Calculated properties

[r²SCAN] Ga2Cu2Ge in #164: DOS near EF (about ±0.2 eV) = 0.328 states/eV per atom, unscreened plasma energy averaged over polarisation directions = 7.491 eV, intraband plasma energy for polarisation parallel to the basal plane = 7.486 eV, Drude ħω_p (c-axis component) = 7.501 eV, ⟨ρλ⟩ (orientational average) = 9.406 10⁻¹⁶ Ω m², ρλ figure of merit for basal-plane transport = 9.560 10⁻¹⁶ Ω m²
[vdW-DF2] Na3Ag3Sb2 in R-3m: mean atomic volume = 28.4 Å³/atom
[PET-OMat-S (machine-learned potential)] Sn2SiC in #156 (remark: without LO-TO splitting): maximum zone-center phonon frequency (no LO-TO splitting) = 494 1/cm
[r²SCAN] BiFe2SbO8 in #71: mean atomic volume = 11.6 Å³/atom